* Mo3Al2C (space group P4132): DFT (r2SCAN) volume 13 Å³/atom
* MgInGaO4 (space group R3m): DFT (r2SCAN) volume 12 Å³/atom
* Sr2Ga2I (space group P63/mmc): r²SCAN+rVV10 volume 30 Å³/atom
* LiCu2 (space group P-3m1): optB86b-vdW volume 12 Å³/atom